When the Au-Ga compound Au<sub>3</sub>Ga (No. 194) is calculated with r²SCAN, the E<sub>form</sub> is -0.03 eV per atom.
We ran GGA-PBE on tetragonal YO(OH) and found that its atomic volume is 10.7 Å³ per atom.
We ran r²SCAN+U on the actinium manganese palladium oxide Ac<sub>2</sub>MnPdO<sub>6</sub> (No. 14) and found that its E<sub>form</sub> is -2.62 eV per atom.
We ran GGA-PBE on La2Ir3Si2 (Cmcm) and found that its atomic volume is 20.3 Å³ per atom.
When CuAu-ordered InGaSb2 (P-4m2) is calculated with r²SCAN, the atomic volume is 32.0 Å³ per atom.
When palmierite-type Ba3Nb2O8 (R-3m) is calculated with r²SCAN, the E<sub>form</sub> is -3.16 eV per atom.
When VSiO<sub>3</sub> (No. 161) is calculated with r²SCAN+U, the atomic volume is 8.9 Å³ per atom.
We ran G₀W₀@r²SCAN on the barium platinum fluoride BaPtF<sub>6</sub> (No. 148) (start: r²SCAN) and found that its smallest vertical quasi-particle gap at the G₀W₀ level with an r²SCAN reference is 6.76 eV and its offset of the smallest direct gap above the band gap in G0W0 starting from r2SCAN is 0.03 eV.